Calculated properties

Calculations on the (110) surface of tetragonal AgNbZr2 [P4/mmm, no. 123] (7.2 Å thin film) with r2SCAN+D3(BJ) yield a surface energy per unit area of 2.11 J/m2.

Calculations on MnFe2Ga [Immm] with DFT (PBEsol) (remark: doubtful: it relaxed to a cell whose proportions differ from the given one's by over 8%) yield a net magnetization of 1.45 Bohr magnetons per atom.